Relaxed structures from a DFT study of an adlayer of iPr-amd on Al-terminated Ni2Al3(10-11)

They can include metastable forms and reference structures, such as a clean host or a free molecule. Learned potentials proposed many of the starting structures, and made any amorphous part.

A slab (Al96C16H34N4Ni48), relaxed in rev-vdW-DF2 with the first 80 atoms held:
198
Lattice="14.4624 0 0 -5.5086 13.3723 0 0 0 30" pbc="T T F"
Al 3.022 0.398 6
Al 11.372 2.069 6
Al 5.26 3.741 6
Al -0.852 5.412 6
Al 7.498 7.084 6
Al 1.386 8.755 6
Al 9.737 10.427 6
Al 3.625 12.099 6
Al 5.679 1.039 6.107
Al 8.526 1.554 6.054
Al -0.432 2.711 6.107
Al 2.414 3.226 6.054
Al 7.918 4.382 6.107
Al 10.764 4.897 6.054
Al 1.806 6.054 6.107
Al 4.652 6.569 6.054
Al 10.156 7.725 6.107
Al -1.46 8.24 6.054
Al 4.044 9.397 6.107
Al 6.891 9.912 6.054
Al -2.068 11.068 6.107
Al 0.779 11.583 6.054
Al 6.283 12.74 6.107
Al -5.333 13.255 6.054
Ni 1.365 1.507 7.418
Ni 9.716 3.178 7.418
Ni 3.604 4.85 7.418
Ni -2.508 6.521 7.418
Ni 5.842 8.193 7.418
Ni -0.27 9.864 7.418
Ni 8.081 11.536 7.418
Ni 1.969 13.207 7.418
Ni 10.133 0.478 7.528
Ni 4.022 2.149 7.528
Ni 12.372 3.821 7.528
Ni 6.26 5.492 7.528
Ni 0.148 7.164 7.528
Ni 8.498 8.835 7.528
Ni 2.386 10.507 7.528
Ni -3.725 12.178 7.528
Al 5.819 0.945 8.839
Al -0.292 2.617 8.839
Al 8.058 4.288 8.839
Al 1.946 5.96 8.839
Al 10.296 7.631 8.839
Al 4.184 9.303 8.839
Al -1.928 10.974 8.839
Al 6.423 12.646 8.839
Al 2.973 0.43 8.892
Al 8.477 1.587 8.946
Al 11.324 2.102 8.892
Al 2.365 3.258 8.946
Al 5.212 3.773 8.892
Al 10.716 4.929 8.946
Al -0.9 5.445 8.892
Al 4.604 6.601 8.946
Al 7.45 7.116 8.892
Al -1.508 8.273 8.946
Al 1.338 8.788 8.892
Al 6.843 9.944 8.946
Al 9.689 10.459 8.892
Al 0.73 11.616 8.946
Al 3.577 12.131 8.892
Al -5.381 13.287 8.946
Ni 10.275 0.383 10.257
Ni 4.163 2.054 10.257
Ni 12.514 3.726 10.257
Ni 6.402 5.397 10.257
Ni 0.29 7.069 10.257
Ni 8.64 8.74 10.257
Ni 2.529 10.412 10.257
Ni -3.583 12.083 10.257
Ni 12.932 1.025 10.366
Ni 6.82 2.696 10.366
Ni 0.708 4.368 10.366
Ni 9.058 6.04 10.366
Ni 2.946 7.711 10.366
Ni -3.166 9.383 10.366
Ni 5.185 11.054 10.366
Ni -0.927 12.726 10.366
Al 8.595 1.483 11.64
Al 4.728 6.511 11.644
Al 6.968 9.862 11.642
Al 0.846 11.52 11.639
Al 2.918 0.466 11.724
Al 11.259 2.135 11.727
Al 2.505 3.164 11.691
Al 5.167 3.81 11.741
Al 8.028 4.309 11.71
Al 10.846 4.862 11.657
Al -0.957 5.491 11.727
Al 1.909 5.974 11.73
Al 10.278 7.654 11.712
Al -1.362 8.192 11.695
Al 4.165 9.316 11.711
Al 6.394 12.679 11.731
Al -5.253 13.215 11.657
Al 5.767 0.96 11.75
Al -0.346 2.649 11.754
Al 7.413 7.144 11.786
Al 1.306 8.818 11.766
Al 9.641 10.485 11.766
Al -1.972 11.011 11.761
Al 3.545 12.142 11.786
Ni 6.999 2.564 13.177
Ni 0.858 4.237 13.197
Ni 9.215 5.927 13.213
Ni 3.123 7.585 13.185
Ni -2.99 9.305 13.212
Ni 5.37 10.934 13.21
Ni -0.736 12.564 13.249
Ni 13.14 0.936 13.264
Ni 1.304 1.6 13.262
Ni 9.619 3.257 13.258
Ni 3.495 4.858 13.305
Ni -2.594 6.633 13.288
Ni 5.746 8.247 13.293
Ni -0.365 9.88 13.27
Ni 8.002 11.609 13.26
Ni 1.91 13.244 13.279
Al 3.079 0.454 14.365
Al 8.806 1.391 14.427
Al 11.409 2.126 14.38
Al 5.199 3.605 14.397
Al 11.032 4.759 14.435
Al -0.828 5.464 14.366
Al 4.921 6.34 14.401
Al 10.045 7.818 14.44
Al 7.199 9.729 14.41
Al 1.109 11.323 14.38
Al -5.024 13.1 14.432
Al 5.69 1.018 14.532
Al 7.792 4.422 14.467
Al 1.761 6.065 14.488
Al 7.494 7.065 14.509
Al 1.323 8.64 14.452
Al 3.913 9.454 14.452
Al 9.791 10.488 14.459
Al 3.677 12.107 14.511
Al 6.233 12.798 14.481
Al -0.365 2.72 14.68
Al 2.475 3.154 14.711
Al -1.39 8.192 14.698
Al -1.99 11.028 14.689
H 12.616 1.598 16.473
H 4.032 4.118 16.527
H -1.768 6.406 16.527
H -1.477 12.804 16.483
N -0.055 2.56 16.626
N 2.147 3.351 16.643
N -1.629 8.437 16.628
N -1.65 10.775 16.619
H 2.613 5.974 17.219
C 13.234 1.956 17.32
C 1.044 2.945 17.297
H 10.537 7.151 17.33
C -1.567 9.61 17.282
C -1.505 12.08 17.322
H 12.136 3.821 17.382
C 3.325 3.924 17.357
C -1.752 7.142 17.355
H 0.661 11.869 17.465
H -3.64 12.373 17.489
H 14.195 0.018 17.553
H 0.391 7.029 17.703
H 4.216 1.993 17.759
C 12.323 2.958 18.039
C 3.096 5.314 17.959
C 11.355 6.951 18.043
C -0.168 12.314 18.039
H 5.527 0.026 18.099
C 13.513 0.676 18.115
C -2.747 12.487 18.122
H 12.564 0.133 18.249
H 11.353 2.476 18.243
H 4.071 5.758 18.216
C -0.541 6.721 18.201
C 4.091 2.961 18.268
H -0.528 5.622 18.276
H 2.846 0.175 18.406
H 5.098 3.371 18.446
H 11.259 5.908 18.383
C 1.059 2.881 18.807
C -1.321 9.607 18.773
H 2.478 5.325 18.868
H 11.197 7.6 18.916
H 12.716 3.326 18.997
H -0.24 9.507 18.955
H -2.904 11.906 19.042
H 13.94 0.848 19.111
H 1.494 1.924 19.133
H -0.129 11.918 19.062
H 3.622 2.793 19.246
H 0.057 2.953 19.228
H 1.664 3.68 19.236
H -0.546 7.123 19.223
H -1.817 8.768 19.262
H -1.661 10.523 19.254

A slab (Al96C16H34N4Ni48), relaxed in rev-vdW-DF2 with the first 80 atoms held:
198
Lattice="14.4624 0 0 -5.5086 13.3723 0 0 0 30" pbc="T T F"
Al 3.022 0.398 6
Al 11.372 2.069 6
Al 5.26 3.741 6
Al -0.852 5.412 6
Al 7.498 7.084 6
Al 1.386 8.755 6
Al 9.737 10.427 6
Al 3.625 12.099 6
Al 5.679 1.039 6.107
Al 8.526 1.554 6.054
Al -0.432 2.711 6.107
Al 2.414 3.226 6.054
Al 7.918 4.382 6.107
Al 10.764 4.897 6.054
Al 1.806 6.054 6.107
Al 4.652 6.569 6.054
Al 10.156 7.725 6.107
Al -1.46 8.24 6.054
Al 4.044 9.397 6.107
Al 6.891 9.912 6.054
Al -2.068 11.068 6.107
Al 0.779 11.583 6.054
Al 6.283 12.74 6.107
Al -5.333 13.255 6.054
Ni 1.365 1.507 7.418
Ni 9.716 3.178 7.418
Ni 3.604 4.85 7.418
Ni -2.508 6.521 7.418
Ni 5.842 8.193 7.418
Ni -0.27 9.864 7.418
Ni 8.081 11.536 7.418
Ni 1.969 13.207 7.418
Ni 10.133 0.478 7.528
Ni 4.022 2.149 7.528
Ni 12.372 3.821 7.528
Ni 6.26 5.492 7.528
Ni 0.148 7.164 7.528
Ni 8.498 8.835 7.528
Ni 2.386 10.507 7.528
Ni -3.725 12.178 7.528
Al 5.819 0.945 8.839
Al -0.292 2.617 8.839
Al 8.058 4.288 8.839
Al 1.946 5.96 8.839
Al 10.296 7.631 8.839
Al 4.184 9.303 8.839
Al -1.928 10.974 8.839
Al 6.423 12.646 8.839
Al 2.973 0.43 8.892
Al 8.477 1.587 8.946
Al 11.324 2.102 8.892
Al 2.365 3.258 8.946
Al 5.212 3.773 8.892
Al 10.716 4.929 8.946
Al -0.9 5.445 8.892
Al 4.604 6.601 8.946
Al 7.45 7.116 8.892
Al -1.508 8.273 8.946
Al 1.338 8.788 8.892
Al 6.843 9.944 8.946
Al 9.689 10.459 8.892
Al 0.73 11.616 8.946
Al 3.577 12.131 8.892
Al -5.381 13.287 8.946
Ni 10.275 0.383 10.257
Ni 4.163 2.054 10.257
Ni 12.514 3.726 10.257
Ni 6.402 5.397 10.257
Ni 0.29 7.069 10.257
Ni 8.64 8.74 10.257
Ni 2.529 10.412 10.257
Ni -3.583 12.083 10.257
Ni 12.932 1.025 10.366
Ni 6.82 2.696 10.366
Ni 0.708 4.368 10.366
Ni 9.058 6.04 10.366
Ni 2.946 7.711 10.366
Ni -3.166 9.383 10.366
Ni 5.185 11.054 10.366
Ni -0.927 12.726 10.366
Al 2.491 3.173 11.645
Al 10.844 4.871 11.641
Al 4.726 6.506 11.64
Al 0.839 11.52 11.636
Al 2.921 0.47 11.742
Al 5.788 0.962 11.71
Al 8.617 1.508 11.664
Al -0.308 2.617 11.709
Al 8.034 4.324 11.727
Al 7.389 7.154 11.73
Al -1.368 8.168 11.697
Al 1.296 8.829 11.741
Al 4.168 9.327 11.71
Al 6.979 9.887 11.655
Al -1.965 10.989 11.733
Al 3.509 12.156 11.729
Al -5.247 13.191 11.698
Al 11.291 2.152 11.764
Al 5.18 3.793 11.78
Al -0.946 5.457 11.765
Al 1.894 5.992 11.751
Al 10.246 7.659 11.762
Al 9.647 10.493 11.75
Al 6.363 12.684 11.765
Ni 13.074 0.897 13.222
Ni 6.979 2.588 13.191
Ni 0.891 4.246 13.193
Ni 3.134 7.586 13.185
Ni -3.012 9.25 13.198
Ni -0.745 12.598 13.194
Ni 1.235 1.54 13.32
Ni 9.628 3.247 13.262
Ni 3.539 4.888 13.275
Ni 9.279 5.933 13.271
Ni -2.559 6.605 13.278
Ni 5.75 8.27 13.264
Ni -0.37 9.882 13.307
Ni 5.382 10.952 13.263
Ni 8.021 11.625 13.251
Ni 1.863 13.271 13.263
Al 2.961 0.298 14.395
Al 11.306 1.968 14.449
Al -0.603 2.83 14.424
Al 2.688 3.006 14.41
Al 11.158 4.664 14.373
Al -0.741 5.543 14.445
Al 4.94 6.399 14.424
Al 7.544 7.126 14.384
Al 1.32 8.604 14.394
Al 3.887 9.488 14.438
Al 7.202 9.749 14.423
Al 9.774 10.475 14.414
Al 1.121 11.333 14.381
Al 3.688 12.197 14.379
Al 5.561 1.087 14.468
Al 8.704 1.438 14.483
Al 5.285 3.732 14.505
Al 7.852 4.438 14.477
Al -2.11 11.082 14.493
Al 1.849 6.022 14.559
Al 10.234 7.72 14.684
Al -1.408 8.197 14.711
Al 6.385 12.68 14.695
Al -5.268 13.185 14.705
H 1.842 0.598 16.548
H 8.725 6.673 16.482
H 0.228 8.986 16.541
H 4.774 11.775 16.488
N 10.553 7.563 16.628
N -1.699 8.328 16.646
N 6.676 12.5 16.633
N 8.89 13.252 16.646
H -1.065 10.916 17.217
H 0.483 2.456 17.297
C 9.371 6.985 17.327
C -2.799 7.915 17.297
C 5.46 11.998 17.332
C 7.8 12.815 17.298
C 1.134 0.386 17.374
C -0.493 8.826 17.367
H 6.13 9.931 17.369
H 10.116 0.607 17.538
H 10.294 5.022 17.505
H 8.395 8.913 17.47
H 0.208 6.819 17.83
H -3.618 11.757 17.76
C 0.92 1.755 18.027
C -0.662 10.222 17.974
C 5.603 10.641 18.027
C 9.62 5.675 18.082
C 8.514 8.007 18.085
C 4.705 13.062 18.138
H 8.661 5.144 18.194
H 4.598 10.232 18.215
C -3.621 12.745 18.246
H 1.892 2.162 18.347
H 7.513 7.58 18.258
C 0.221 7.822 18.282
H 0.322 10.602 18.29
H -2.573 13.072 18.336
H 1.275 8.127 18.377
H 3.69 12.692 18.356
C -2.763 7.801 18.804
H -1.331 10.258 18.846
C 7.869 12.611 18.794
H 0.259 1.735 18.905
H 6.135 10.675 18.988
H 8.346 11.64 19.002
H 10.044 5.808 19.085
H -2.306 6.841 19.089
H 8.919 8.303 19.064
H 5.173 13.327 19.096
H 10.704 7.844 19.242
H -2.165 8.597 19.25
H 13.975 0.012 19.28
H -0.198 7.763 19.295
H -4.022 12.641 19.263
H 6.885 12.608 19.258

A slab (Al96C16H34N4Ni48), relaxed in rev-vdW-DF2 with the first 80 atoms held:
198
Lattice="14.4624 0 0 -5.5086 13.3723 0 0 0 30" pbc="T T F"
Al 3.022 0.398 6
Al 11.372 2.069 6
Al 5.26 3.741 6
Al -0.852 5.412 6
Al 7.498 7.084 6
Al 1.386 8.755 6
Al 9.737 10.427 6
Al 3.625 12.099 6
Al 5.679 1.039 6.107
Al 8.526 1.554 6.054
Al -0.432 2.711 6.107
Al 2.414 3.226 6.054
Al 7.918 4.382 6.107
Al 10.764 4.897 6.054
Al 1.806 6.054 6.107
Al 4.652 6.569 6.054
Al 10.156 7.725 6.107
Al -1.46 8.24 6.054
Al 4.044 9.397 6.107
Al 6.891 9.912 6.054
Al -2.068 11.068 6.107
Al 0.779 11.583 6.054
Al 6.283 12.74 6.107
Al -5.333 13.255 6.054
Ni 1.365 1.507 7.418
Ni 9.716 3.178 7.418
Ni 3.604 4.85 7.418
Ni -2.508 6.521 7.418
Ni 5.842 8.193 7.418
Ni -0.27 9.864 7.418
Ni 8.081 11.536 7.418
Ni 1.969 13.207 7.418
Ni 10.133 0.478 7.528
Ni 4.022 2.149 7.528
Ni 12.372 3.821 7.528
Ni 6.26 5.492 7.528
Ni 0.148 7.164 7.528
Ni 8.498 8.835 7.528
Ni 2.386 10.507 7.528
Ni -3.725 12.178 7.528
Al 5.819 0.945 8.839
Al -0.292 2.617 8.839
Al 8.058 4.288 8.839
Al 1.946 5.96 8.839
Al 10.296 7.631 8.839
Al 4.184 9.303 8.839
Al -1.928 10.974 8.839
Al 6.423 12.646 8.839
Al 2.973 0.43 8.892
Al 8.477 1.587 8.946
Al 11.324 2.102 8.892
Al 2.365 3.258 8.946
Al 5.212 3.773 8.892
Al 10.716 4.929 8.946
Al -0.9 5.445 8.892
Al 4.604 6.601 8.946
Al 7.45 7.116 8.892
Al -1.508 8.273 8.946
Al 1.338 8.788 8.892
Al 6.843 9.944 8.946
Al 9.689 10.459 8.892
Al 0.73 11.616 8.946
Al 3.577 12.131 8.892
Al -5.381 13.287 8.946
Ni 10.275 0.383 10.257
Ni 4.163 2.054 10.257
Ni 12.514 3.726 10.257
Ni 6.402 5.397 10.257
Ni 0.29 7.069 10.257
Ni 8.64 8.74 10.257
Ni 2.529 10.412 10.257
Ni -3.583 12.083 10.257
Ni 12.932 1.025 10.366
Ni 6.82 2.696 10.366
Ni 0.708 4.368 10.366
Ni 9.058 6.04 10.366
Ni 2.946 7.711 10.366
Ni -3.166 9.383 10.366
Ni 5.185 11.054 10.366
Ni -0.927 12.726 10.366
Al 8.597 1.484 11.638
Al 4.726 6.509 11.646
Al 6.968 9.861 11.643
Al 0.848 11.52 11.639
Al 2.917 0.467 11.717
Al 5.769 0.96 11.748
Al 11.26 2.134 11.729
Al 2.505 3.166 11.69
Al 5.168 3.809 11.741
Al 8.028 4.309 11.711
Al 10.847 4.861 11.66
Al -0.956 5.489 11.734
Al 1.903 5.976 11.739
Al 10.279 7.653 11.711
Al -1.363 8.19 11.697
Al 4.165 9.315 11.711
Al 6.396 12.677 11.726
Al -5.255 13.216 11.652
Al -0.345 2.651 11.756
Al 7.412 7.144 11.786
Al 1.304 8.819 11.765
Al 9.64 10.485 11.765
Al -1.971 11.01 11.757
Al 3.546 12.142 11.787
Ni 7.003 2.564 13.177
Ni 0.862 4.235 13.207
Ni 9.215 5.926 13.214
Ni 3.118 7.584 13.187
Ni -2.994 9.306 13.209
Ni 5.367 10.933 13.209
Ni -0.734 12.564 13.243
Ni 13.142 0.934 13.265
Ni 1.308 1.599 13.255
Ni 9.623 3.257 13.258
Ni 3.497 4.856 13.305
Ni -2.593 6.632 13.295
Ni 5.743 8.246 13.293
Ni -0.369 9.88 13.273
Ni 7.998 11.609 13.258
Ni 1.911 13.243 13.277
Al 3.084 0.457 14.353
Al 8.814 1.386 14.422
Al 11.417 2.133 14.383
Al 5.205 3.608 14.396
Al 11.032 4.761 14.444
Al -0.822 5.467 14.378
Al 4.913 6.343 14.408
Al 10.042 7.818 14.437
Al 7.193 9.729 14.411
Al 1.107 11.322 14.381
Al -5.01 13.092 14.415
Al 5.693 1.018 14.524
Al 7.798 4.419 14.47
Al 1.773 6.057 14.509
Al 7.49 7.062 14.507
Al 1.313 8.632 14.451
Al 3.907 9.453 14.451
Al 9.782 10.481 14.458
Al 3.672 12.102 14.513
Al 6.224 12.803 14.47
Al -0.353 2.707 14.683
Al 2.486 3.143 14.712
Al -1.403 8.204 14.708
Al -2.003 11.039 14.679
H 12.541 1.749 16.484
H 3.95 4.288 16.522
H -1.779 6.433 16.543
H -1.474 12.828 16.462
N -0.04 2.525 16.624
N 2.16 3.322 16.648
N -1.675 8.467 16.634
N -1.693 10.805 16.614
H 8.435 13.257 17.132
C 13.246 1.935 17.32
C 1.054 2.926 17.299
H 10.487 7.151 17.277
C -1.634 9.644 17.283
C -1.541 12.115 17.308
H 4.429 2.065 17.432
C 3.325 3.926 17.36
C -1.802 7.176 17.364
H -3.68 12.425 17.438
H 0.616 11.868 17.503
H 2.356 5.859 17.591
H 12.346 3.856 17.749
H 0.329 7.105 17.78
C 13.481 0.534 17.895
C 11.287 6.963 18.012
H 5.492 0.033 18.128
C 4.228 2.924 18.089
C -0.219 12.325 18.058
C -2.792 12.564 18.073
H 12.511 0.088 18.164
C 12.462 2.878 18.239
C 3.028 5.198 18.162
H 2.801 0.266 18.306
H 5.194 3.408 18.307
H -0.585 5.688 18.336
H 3.973 5.74 18.322
H 11.198 5.918 18.347
C -0.612 6.785 18.252
H 11.453 2.462 18.392
H 14.123 0.506 18.787
C 1.018 2.975 18.81
C -1.453 9.651 18.785
H 11.093 7.607 18.881
H 3.824 2.553 19.042
H -0.381 9.551 19.018
H -2.961 12.03 19.019
H 0.572 3.925 19.14
H 2.581 5.015 19.148
H -0.212 11.924 19.08
H 0.415 2.167 19.224
H 2.016 2.906 19.241
H 12.914 3.027 19.228
H -1.814 10.571 19.239
H -0.656 7.194 19.27
H -1.972 8.817 19.257

A slab (Al96C16H34N4Ni48), relaxed in rev-vdW-DF2 with the first 80 atoms held:
198
Lattice="14.4624 0 0 -5.5086 13.3723 0 0 0 30" pbc="T T F"
Al 3.022 0.398 6
Al 11.372 2.069 6
Al 5.26 3.741 6
Al -0.852 5.412 6
Al 7.498 7.084 6
Al 1.386 8.755 6
Al 9.737 10.427 6
Al 3.625 12.099 6
Al 5.679 1.039 6.107
Al 8.526 1.554 6.054
Al -0.432 2.711 6.107
Al 2.414 3.226 6.054
Al 7.918 4.382 6.107
Al 10.764 4.897 6.054
Al 1.806 6.054 6.107
Al 4.652 6.569 6.054
Al 10.156 7.725 6.107
Al -1.46 8.24 6.054
Al 4.044 9.397 6.107
Al 6.891 9.912 6.054
Al -2.068 11.068 6.107
Al 0.779 11.583 6.054
Al 6.283 12.74 6.107
Al -5.333 13.255 6.054
Ni 1.365 1.507 7.418
Ni 9.716 3.178 7.418
Ni 3.604 4.85 7.418
Ni -2.508 6.521 7.418
Ni 5.842 8.193 7.418
Ni -0.27 9.864 7.418
Ni 8.081 11.536 7.418
Ni 1.969 13.207 7.418
Ni 10.133 0.478 7.528
Ni 4.022 2.149 7.528
Ni 12.372 3.821 7.528
Ni 6.26 5.492 7.528
Ni 0.148 7.164 7.528
Ni 8.498 8.835 7.528
Ni 2.386 10.507 7.528
Ni -3.725 12.178 7.528
Al 5.819 0.945 8.839
Al -0.292 2.617 8.839
Al 8.058 4.288 8.839
Al 1.946 5.96 8.839
Al 10.296 7.631 8.839
Al 4.184 9.303 8.839
Al -1.928 10.974 8.839
Al 6.423 12.646 8.839
Al 2.973 0.43 8.892
Al 8.477 1.587 8.946
Al 11.324 2.102 8.892
Al 2.365 3.258 8.946
Al 5.212 3.773 8.892
Al 10.716 4.929 8.946
Al -0.9 5.445 8.892
Al 4.604 6.601 8.946
Al 7.45 7.116 8.892
Al -1.508 8.273 8.946
Al 1.338 8.788 8.892
Al 6.843 9.944 8.946
Al 9.689 10.459 8.892
Al 0.73 11.616 8.946
Al 3.577 12.131 8.892
Al -5.381 13.287 8.946
Ni 10.275 0.383 10.257
Ni 4.163 2.054 10.257
Ni 12.514 3.726 10.257
Ni 6.402 5.397 10.257
Ni 0.29 7.069 10.257
Ni 8.64 8.74 10.257
Ni 2.529 10.412 10.257
Ni -3.583 12.083 10.257
Ni 12.932 1.025 10.366
Ni 6.82 2.696 10.366
Ni 0.708 4.368 10.366
Ni 9.058 6.04 10.366
Ni 2.946 7.711 10.366
Ni -3.166 9.383 10.366
Ni 5.185 11.054 10.366
Ni -0.927 12.726 10.366
Al 8.6 1.491 11.641
Al 4.712 6.505 11.636
Al 0.856 11.53 11.645
Al -5.254 13.228 11.641
Al 5.768 0.976 11.749
Al 11.262 2.14 11.729
Al 2.506 3.153 11.696
Al 5.17 3.814 11.739
Al 8.042 4.312 11.71
Al 10.852 4.873 11.655
Al -0.943 5.477 11.748
Al 1.906 5.976 11.736
Al 7.381 7.143 11.727
Al -1.374 8.176 11.698
Al 1.286 8.828 11.742
Al 4.155 9.319 11.709
Al 6.981 9.866 11.664
Al -1.944 10.975 11.709
Al 6.397 12.683 11.729
Al 2.927 0.442 11.764
Al -0.342 2.644 11.761
Al 10.236 7.668 11.764
Al 9.656 10.51 11.764
Al 3.545 12.15 11.78
Ni 7.007 2.571 13.184
Ni 0.865 4.236 13.195
Ni -2.568 6.611 13.249
Ni 3.128 7.583 13.195
Ni -3.023 9.255 13.22
Ni 5.345 10.945 13.193
Ni -0.743 12.602 13.194
Ni 13.153 0.918 13.276
Ni 1.315 1.589 13.278
Ni 9.623 3.255 13.264
Ni 3.505 4.865 13.303
Ni 9.257 5.936 13.266
Ni 5.736 8.255 13.263
Ni -0.399 9.896 13.32
Ni 7.993 11.604 13.261
Ni 1.905 13.244 13.274
Al 3.132 0.524 14.443
Al 8.808 1.388 14.427
Al 11.412 2.105 14.383
Al 5.194 3.59 14.391
Al 7.761 4.471 14.439
Al 11.083 4.731 14.423
Al -0.809 5.468 14.408
Al 4.99 6.319 14.383
Al 7.559 7.179 14.376
Al 1.322 8.648 14.393
Al 9.672 10.326 14.448
Al -2.236 11.185 14.426
Al 1.058 11.359 14.409
Al -4.94 13.021 14.374
Al 1.773 6.059 14.503
Al 3.921 9.447 14.465
Al 7.072 9.793 14.482
Al 3.653 12.094 14.505
Al 6.222 12.792 14.483
Al 5.722 1.007 14.555
Al -0.355 2.71 14.672
Al 2.468 3.176 14.709
Al 10.257 7.666 14.691
Al -1.398 8.171 14.704
H 12.486 1.948 16.507
H 4.093 4.019 16.527
H 8.617 6.828 16.488
N -0.067 2.659 16.62
N 2.165 3.362 16.642
N 10.54 7.496 16.631
N -1.7 8.223 16.646
H 0.212 8.926 16.552
H 13.826 0.087 17.267
C 13.19 2.161 17.338
C 1.026 3.069 17.289
C 9.312 7.027 17.33
C -2.794 7.792 17.296
H -1.13 10.784 17.335
C 3.39 3.817 17.36
H 9.921 4.941 17.359
H 2.781 5.903 17.412
C -0.495 8.708 17.377
H 8.511 9.029 17.537
H 4.17 1.806 17.565
H 12.422 4.16 17.687
H 0.258 6.699 17.714
C 13.389 0.791 17.993
C 9.414 5.664 18.02
C 3.285 5.173 18.066
C 8.591 8.112 18.14
C -0.694 10.068 18.051
C 4.092 2.721 18.171
C 12.428 3.182 18.193
H 8.396 5.284 18.203
C 0.253 7.673 18.229
H 12.413 0.388 18.304
H 11.382 2.85 18.289
H 4.303 5.548 18.261
H 1.301 7.997 18.334
H 5.115 3.053 18.409
H 7.569 7.768 18.368
H 0.283 10.463 18.372
C 0.94 3.281 18.783
C -2.725 7.568 18.79
H 14.044 0.807 18.876
H -1.349 10.04 18.934
H 0.497 4.271 18.977
H 2.752 5.146 19.025
H 9.944 5.679 18.981
H -2.271 6.583 18.981
H 3.597 2.467 19.118
H 9.075 8.369 19.092
H 12.828 3.31 19.207
H -0.154 7.541 19.24
H 0.307 2.534 19.264
H 1.917 3.251 19.262
H 10.756 7.581 19.258
H -2.106 8.319 19.284
